Relaxed structures from a DFT study of interstitial F at the In core of the 90° Shockley partial in InP (F-43m)

They can include metastable forms and reference structures, such as a clean host or a free molecule. Learned potentials proposed many of the starting structures, and made any amorphous part.

The defect in the dipole's cell (FIn288P288, charge -1), relaxed in r2SCAN:
577
Lattice="20.4103 -20.5032 0.021 22.9027 20.5032 -0.0398 0 0 16.707" pbc="T T T"
P 21.212 -17.521 0.021
In 23.603 -16.656 0.023
P 16.275 -14.092 0.019
P 23.504 -14.097 0.011
In 18.691 -13.241 0.016
P 11.414 -10.663 0.028
P 18.671 -10.677 0.009
In 21.085 -9.826 0.005
P 21.136 -7.265 0
In 8.944 -6.366 0.022
In 30.7 -6.437 0.01
P 30.77 -3.882 -0.009
P 37.683 -3.924 -0.002
P 8.849 -3.809 0.022
In 3.957 -2.979 0.018
In 1.115 0.428 0.028
In 8.092 0.411 0.029
P 36.874 2.935 0.004
In 39.281 3.847 -0.013
P 17.442 6.445 -0.006
P 24.606 6.422 -0.011
P 31.883 6.362 0.034
In 19.841 7.284 -0.012
In 27.03 7.266 -0.004
In 34.306 7.25 -0.001
P 12.649 9.781 -0.02
P 19.839 9.831 -0.003
P 27.054 9.829 -0.007
In 15.042 10.628 0.02
In 22.237 10.692 -0.011
In 29.473 10.686 0.008
P 22.18 13.247 -0.013
P 29.435 13.251 -0.01
In 17.385 14.036 -0.008
In 24.583 14.103 -0.016
P 24.453 16.659 -0.026
In 19.628 17.498 -0.022
P 3.54 -0.44 0.09
In 15.19 0.662 0.069
In 31.882 3.775 0.094
P 15.003 13.17 0.07
In 33.165 -3.059 0.237
F 13.257 0.051 0.545
P 33.916 -0.622 0.85
P 35.995 -0.603 1.799
In 11.552 0.572 1.757
P 12.737 -3.717 1.941
In 12.662 -6.305 2.037
In 15.26 -2.952 2.047
P 30.034 -0.495 1.982
In 25.4 0.443 1.986
P 11.403 3.086 2.025
In 6.738 3.904 2.045
In 9.054 7.29 2.033
P 17.616 -17.509 2.108
In 20.021 -16.65 2.11
P 19.907 -14.094 2.102
P 27.075 -14.056 2.073
In 15.022 -13.269 2.108
In 22.31 -13.241 2.098
P 15.032 -10.684 2.1
P 22.282 -10.684 2.09
P 29.448 -10.677 2.074
In 31.86 -9.896 2.08
In 10.211 -9.764 2.121
In 17.458 -9.828 2.1
In 24.681 -9.821 2.088
P 31.848 -7.365 2.079
P 17.516 -7.258 2.101
P 24.719 -7.268 2.082
P 10.223 -7.174 2.109
In 19.944 -6.409 2.09
In 27.121 -6.42 2.078
P 27.225 -3.866 2.065
P 5.217 -3.815 2.117
P 20.102 -3.847 2.092
In 36.517 -3.106 2.103
In 22.53 -2.971 2.074
In 29.624 -3.032 2.074
In 7.635 -2.914 2.144
P 22.956 -0.432 2.057
In 18.354 0.429 2.131
In 40.844 0.442 2.068
P 4.382 2.979 2.086
P 18.516 2.986 2.076
P 25.717 2.991 2.056
In 35.546 3.708 2.095
In 28.179 3.82 2.062
In 13.795 3.914 2.084
In 20.917 3.86 2.074
P 35.506 6.317 2.075
P 13.835 6.447 2.072
P 21.009 6.414 2.079
P 28.247 6.392 2.077
In 30.682 7.241 2.126
In 16.241 7.257 2.087
In 23.415 7.282 2.079
P 16.241 9.798 2.104
P 23.437 9.839 2.08
P 30.703 9.826 2.096
In 18.632 10.663 2.087
In 25.848 10.698 2.081
P 18.579 13.212 2.089
P 25.808 13.259 2.076
In 20.964 14.086 2.077
In 28.222 14.127 2.082
P 20.833 16.638 2.065
In 23.216 17.51 2.06
P 22.844 20.056 2.064
In 34.229 -6.526 2.203
P 15.967 -0.464 2.165
In 4.771 0.433 2.16
P 33.037 2.875 2.23
P 7.228 -0.373 2.278
P 34.168 -3.997 2.355
In 32.363 0.388 2.61
P 12.322 -0.453 3.952
In 28.841 0.422 4.026
In 37.121 0.414 4.005
P 30.644 -4.07 4.144
In 11.616 -2.935 4.112
P 26.449 -0.441 4.124
P 39.603 -0.441 4.103
P 14.938 2.987 4.144
In 24.518 3.856 4.147
P 10.252 6.496 4.124
In 19.64 17.526 4.148
P 21.22 -17.519 4.196
In 23.614 -16.659 4.198
P 16.273 -14.102 4.19
P 23.501 -14.105 4.187
In 18.689 -13.248 4.188
In 25.892 -13.247 4.18
P 11.417 -10.677 4.2
P 18.674 -10.686 4.182
P 25.852 -10.698 4.174
In 28.248 -9.868 4.167
In 13.829 -9.771 4.179
In 21.087 -9.833 4.178
P 21.139 -7.274 4.172
P 28.25 -7.331 4.166
P 13.855 -7.181 4.158
In 30.664 -6.587 4.173
In 16.305 -6.368 4.182
In 23.545 -6.405 4.168
In 9.019 -6.245 4.202
P 23.689 -3.85 4.16
P 37.702 -3.899 4.202
P 16.425 -3.798 4.182
P 9.047 -3.635 4.209
In 3.93 -2.991 4.196
In 18.902 -2.979 4.174
In 26.097 -2.985 4.152
P 3.53 -0.448 4.197
In 1.123 0.432 4.173
In 14.716 0.439 4.186
In 21.818 0.437 4.175
P 29.364 2.946 4.173
P 22.094 2.988 4.158
P 36.853 2.966 4.169
P 7.866 3.11 4.155
In 17.338 3.842 4.163
In 39.278 3.836 4.151
In 10.243 3.966 4.151
P 17.411 6.394 4.174
P 24.62 6.419 4.16
P 31.878 6.354 4.235
In 34.308 7.233 4.168
In 12.655 7.288 4.163
In 19.81 7.256 4.167
In 27.043 7.28 4.161
P 12.644 9.821 4.164
P 19.827 9.808 4.172
P 27.079 9.85 4.164
In 15.052 10.618 4.201
In 22.223 10.68 4.169
In 29.501 10.732 4.176
P 15.024 13.151 4.246
P 22.17 13.235 4.166
P 29.501 13.315 4.165
In 17.389 14.055 4.183
In 24.571 14.093 4.162
P 24.433 16.647 4.153
P 19.39 -0.449 4.251
In 31.865 3.767 4.314
In 32.939 -3.116 4.435
In 8.346 0.595 4.412
P 32.256 -0.639 5.075
In 10.825 0.594 5.718
P 30.182 -0.641 5.932
In 29.59 -3.13 6.22
In 22.533 -2.981 6.25
P 36.133 -0.486 6.156
In 40.835 0.431 6.184
In 25.372 0.458 6.241
P 11.429 3.044 6.189
P 25.699 3.003 6.246
In 20.903 3.842 6.244
In 13.816 3.873 6.244
In 28.145 3.854 6.236
P 13.836 6.421 6.237
In 9.059 7.287 6.229
In 23.41 7.267 6.246
P 25.798 13.242 6.248
In 28.211 14.104 6.248
P 20.835 16.651 6.24
In 23.22 17.523 6.242
P 22.867 20.072 6.226
P 17.598 -17.517 6.282
In 20.009 -16.662 6.284
P 19.898 -14.103 6.279
P 27.078 -14.063 6.28
In 22.303 -13.251 6.276
In 15.064 -13.226 6.279
P 15.048 -10.654 6.264
P 22.275 -10.693 6.269
P 29.449 -10.676 6.259
In 31.856 -9.875 6.279
In 10.214 -9.769 6.287
In 17.472 -9.817 6.267
In 24.673 -9.83 6.26
P 17.526 -7.254 6.254
P 24.707 -7.279 6.258
P 31.846 -7.341 6.285
P 10.225 -7.178 6.286
In 27.111 -6.45 6.257
In 34.238 -6.519 6.349
In 19.952 -6.411 6.259
In 12.665 -6.31 6.274
P 20.107 -3.855 6.25
P 27.193 -3.901 6.25
P 5.194 -3.845 6.274
P 12.738 -3.721 6.287
In 36.5 -3.027 6.272
In 7.6 -2.924 6.28
In 15.244 -2.917 6.295
P 6.985 -0.432 6.335
P 22.964 -0.444 6.257
In 4.613 0.427 6.315
In 18.12 0.43 6.302
P 4.373 2.985 6.271
P 18.493 2.973 6.253
In 35.632 3.837 6.285
In 6.742 3.893 6.272
P 21.003 6.401 6.252
P 28.237 6.417 6.257
P 35.552 6.404 6.261
In 16.235 7.251 6.267
In 30.671 7.265 6.301
P 16.243 9.794 6.287
P 23.433 9.826 6.253
P 30.699 9.843 6.271
In 18.635 10.656 6.261
In 25.845 10.682 6.252
P 18.588 13.203 6.262
In 20.968 14.096 6.253
P 34.185 -3.985 6.446
P 15.651 -0.376 6.398
P 33.214 2.935 6.407
In 33.808 0.438 6.804
P 10.557 -0.438 8.071
P 26.65 -0.438 8.249
In 29.143 0.427 8.161
In 37.341 0.39 8.216
In 28.273 -9.818 8.345
P 28.299 -7.27 8.348
P 13.891 -7.228 8.338
In 16.331 -6.399 8.348
In 23.547 -6.403 8.348
P 30.77 -3.881 8.344
P 16.484 -3.843 8.337
P 23.697 -3.844 8.339
In 18.932 -2.992 8.343
In 26.107 -2.961 8.332
In 11.26 -2.91 8.274
P 19.372 -0.458 8.327
P 39.742 -0.45 8.307
In 21.779 0.441 8.318
P 7.927 2.986 8.335
P 22.082 2.988 8.335
P 29.401 2.974 8.3
P 15.007 3.102 8.336
In 39.28 3.847 8.34
In 10.283 3.902 8.289
In 17.384 3.903 8.343
In 24.504 3.864 8.333
P 10.253 6.445 8.305
P 24.604 6.42 8.342
In 12.653 7.258 8.325
In 19.839 7.286 8.343
In 27.028 7.265 8.349
P 12.649 9.794 8.333
P 27.053 9.828 8.347
In 22.239 10.694 8.342
P 22.182 13.249 8.341
P 29.435 13.25 8.345
In 17.386 14.039 8.345
In 24.584 14.105 8.338
P 24.454 16.66 8.328
In 19.628 17.499 8.331
P 21.213 -17.52 8.375
In 23.604 -16.655 8.376
P 16.274 -14.092 8.372
P 23.505 -14.097 8.365
In 18.69 -13.242 8.368
In 25.886 -13.2 8.353
P 11.414 -10.664 8.382
P 18.671 -10.678 8.36
P 25.869 -10.653 8.35
In 13.838 -9.802 8.361
In 21.085 -9.829 8.357
P 21.138 -7.269 8.351
In 8.944 -6.369 8.377
In 30.701 -6.436 8.363
P 37.684 -3.921 8.351
P 8.844 -3.812 8.379
In 3.959 -2.978 8.374
P 3.542 -0.44 8.442
In 1.117 0.429 8.38
In 8.166 0.411 8.414
P 36.873 2.935 8.357
In 31.884 3.775 8.447
P 17.446 6.442 8.351
P 31.884 6.362 8.387
In 34.306 7.25 8.353
P 19.842 9.834 8.351
In 15.044 10.633 8.374
In 29.472 10.686 8.362
P 15.004 13.174 8.424
In 14.538 0.591 8.539
In 33.166 -3.056 8.59
P 33.917 -0.62 9.203
In 12.056 0.6 9.838
P 35.996 -0.601 10.157
P 12.75 -3.712 10.291
P 30.038 -0.494 10.338
In 25.413 0.443 10.329
P 27.079 -14.057 10.426
P 22.282 -10.684 10.444
P 29.449 -10.677 10.428
In 31.86 -9.893 10.436
In 24.681 -9.82 10.442
P 31.848 -7.361 10.435
P 17.518 -7.263 10.446
P 24.719 -7.267 10.436
In 19.945 -6.414 10.44
In 27.121 -6.419 10.432
In 12.667 -6.296 10.392
P 20.105 -3.854 10.436
P 27.226 -3.865 10.42
In 22.532 -2.972 10.423
In 29.625 -3.031 10.428
In 15.279 -2.934 10.402
P 15.921 -0.448 10.438
P 22.973 -0.435 10.385
In 18.293 0.425 10.439
In 40.842 0.442 10.42
P 4.384 2.98 10.438
P 11.425 3.043 10.374
P 18.518 2.98 10.426
P 25.721 2.992 10.407
In 35.546 3.708 10.449
In 28.182 3.82 10.415
In 6.743 3.901 10.394
In 20.914 3.856 10.427
In 13.785 3.95 10.391
P 35.506 6.316 10.429
P 21.011 6.411 10.431
P 28.249 6.392 10.43
P 13.843 6.478 10.43
In 9.059 7.288 10.385
In 16.25 7.268 10.438
In 23.414 7.281 10.433
P 23.438 9.839 10.434
P 30.704 9.827 10.449
In 18.636 10.67 10.44
In 25.849 10.699 10.435
P 18.581 13.217 10.442
P 25.809 13.26 10.43
In 20.966 14.089 10.43
In 28.224 14.128 10.437
P 20.833 16.641 10.418
In 23.217 17.511 10.413
P 22.841 20.057 10.413
P 17.615 -17.509 10.461
In 20.019 -16.649 10.462
P 19.906 -14.093 10.455
In 15.022 -13.269 10.462
In 22.309 -13.241 10.451
P 15.032 -10.684 10.455
In 10.213 -9.761 10.474
In 17.459 -9.831 10.45
P 10.227 -7.17 10.463
P 5.219 -3.815 10.472
In 36.518 -3.104 10.458
In 7.639 -2.915 10.507
In 4.778 0.435 10.507
In 30.683 7.242 10.479
P 16.247 9.808 10.458
In 34.23 -6.524 10.557
P 7.232 -0.376 10.63
P 33.038 2.875 10.584
P 34.169 -3.995 10.708
In 32.369 0.386 10.968
P 12.325 -0.403 12.243
In 11.64 -2.875 12.449
In 28.843 0.422 12.383
In 37.124 0.415 12.36
P 21.218 -17.518 12.548
In 23.612 -16.657 12.547
P 16.273 -14.102 12.544
P 23.5 -14.104 12.539
In 18.689 -13.247 12.541
In 25.892 -13.246 12.528
P 18.674 -10.685 12.536
P 25.852 -10.696 12.528
In 28.249 -9.867 12.52
In 13.828 -9.767 12.534
In 21.086 -9.832 12.532
P 21.138 -7.273 12.527
P 28.25 -7.33 12.521
P 13.855 -7.177 12.514
In 30.664 -6.586 12.528
In 16.31 -6.381 12.528
In 23.544 -6.403 12.521
P 30.645 -4.068 12.499
P 16.438 -3.817 12.525
P 23.688 -3.848 12.513
In 3.929 -2.991 12.548
In 18.91 -2.986 12.519
In 26.097 -2.983 12.506
P 19.435 -0.461 12.523
P 3.524 -0.448 12.538
P 26.45 -0.439 12.477
P 39.605 -0.44 12.458
In 1.119 0.433 12.522
In 14.73 0.415 12.498
In 21.85 0.438 12.5
P 29.365 2.946 12.527
P 14.938 2.977 12.458
P 22.102 2.991 12.508
P 36.853 2.967 12.523
P 7.867 3.106 12.505
In 17.33 3.838 12.503
In 39.279 3.837 12.505
In 10.251 3.948 12.462
In 24.524 3.859 12.499
P 17.415 6.391 12.524
P 24.624 6.422 12.512
P 10.254 6.485 12.474
In 34.309 7.234 12.521
In 12.652 7.293 12.516
In 19.812 7.256 12.517
In 27.046 7.282 12.514
P 12.643 9.826 12.521
P 19.828 9.808 12.524
P 27.082 9.853 12.517
In 22.224 10.68 12.521
In 29.504 10.736 12.529
P 22.17 13.235 12.519
P 29.507 13.319 12.518
In 17.389 14.056 12.536
In 24.571 14.093 12.515
P 24.432 16.647 12.506
In 19.641 17.527 12.501
P 11.417 -10.676 12.553
In 9.026 -6.234 12.554
P 37.703 -3.899 12.557
P 9.065 -3.624 12.563
P 31.879 6.355 12.588
In 15.052 10.621 12.553
P 15.024 13.153 12.6
In 31.866 3.767 12.667
In 32.94 -3.114 12.788
In 8.347 0.59 12.756
P 32.256 -0.638 13.433
In 10.833 0.612 14.031
P 30.181 -0.639 14.293
P 36.135 -0.486 14.51
In 40.837 0.431 14.539
P 11.419 3.053 14.533
In 13.803 3.865 14.53
P 17.599 -17.517 14.636
In 20.009 -16.661 14.637
P 19.898 -14.102 14.633
P 27.075 -14.061 14.631
In 15.064 -13.226 14.632
In 22.303 -13.25 14.629
P 15.048 -10.653 14.617
P 22.274 -10.691 14.623
P 29.449 -10.679 14.612
In 31.855 -9.876 14.636
In 10.216 -9.765 14.64
In 17.474 -9.817 14.622
In 24.672 -9.828 14.613
P 17.526 -7.255 14.61
P 24.706 -7.276 14.612
P 31.846 -7.342 14.64
P 10.227 -7.173 14.639
In 19.952 -6.408 14.614
In 27.11 -6.449 14.611
In 12.663 -6.294 14.626
P 20.108 -3.85 14.604
P 27.191 -3.899 14.605
P 5.192 -3.847 14.626
P 12.738 -3.699 14.635
In 29.588 -3.127 14.575
In 15.258 -2.964 14.643
In 22.535 -2.976 14.603
In 36.5 -3.028 14.626
In 7.601 -2.932 14.626
P 15.827 -0.441 14.621
P 22.963 -0.439 14.606
In 18.267 0.424 14.584
In 25.372 0.459 14.595
P 4.368 2.986 14.623
P 18.502 2.979 14.596
P 25.701 3.005 14.599
In 20.913 3.848 14.593
In 35.633 3.837 14.639
In 6.736 3.896 14.614
In 28.147 3.856 14.59
P 13.837 6.412 14.588
P 21.007 6.405 14.604
P 28.238 6.419 14.61
P 35.552 6.405 14.615
In 16.234 7.25 14.609
In 9.057 7.283 14.572
In 23.415 7.27 14.599
P 16.242 9.792 14.64
P 23.434 9.828 14.606
P 30.701 9.846 14.624
In 18.634 10.654 14.612
In 25.846 10.682 14.605
P 18.588 13.202 14.615
P 25.798 13.241 14.601
In 20.967 14.095 14.606
In 28.21 14.103 14.599
P 20.835 16.65 14.593
In 23.22 17.523 14.595
P 22.869 20.072 14.578
In 34.237 -6.519 14.703
P 6.955 -0.445 14.658
In 4.591 0.428 14.66
In 30.672 7.267 14.655
P 34.184 -3.985 14.8
P 33.215 2.936 14.761
In 33.811 0.44 15.158
P 10.485 -0.43 16.417
In 29.131 0.428 16.516
In 11.265 -2.889 16.631
P 26.637 -0.436 16.61
In 37.343 0.391 16.568
In 10.259 3.908 16.616
In 25.884 -13.199 16.705
P 25.868 -10.653 16.703
In 13.838 -9.8 16.712
In 28.272 -9.819 16.696
P 28.298 -7.271 16.701
P 13.889 -7.224 16.688
In 16.332 -6.405 16.706
In 23.546 -6.401 16.703
P 16.491 -3.845 16.7
P 23.694 -3.841 16.695
In 18.941 -2.987 16.699
In 26.104 -2.96 16.687
P 19.387 -0.451 16.694
P 39.744 -0.451 16.662
In 21.796 0.442 16.68
P 7.909 2.987 16.684
P 22.084 2.991 16.689
P 29.399 2.974 16.655
P 14.985 3.147 16.676
In 17.402 3.913 16.69
In 24.507 3.866 16.687
P 10.245 6.446 16.658
In 12.65 7.244 16.674
